crystal  system  functional  remark  ¹¹⁵In quadrupolar coupling constant C_Q [MHz]
amorphous InGaZnO4 (cooled at 3 K/ps)  In atom (bonded to 6 O; 2.77 Å from the defect) at interstitial H (charge +1; as a hydroxyl; nearest metals Zn at 2.4 Å, In at 2.6 Å, In at 2.7 Å, In at 2.8 Å and In at 2.8 Å)  HSE06 on r²SCAN geometries  such values missed their lab check, which had only other elements; a learned potential made the glass  -217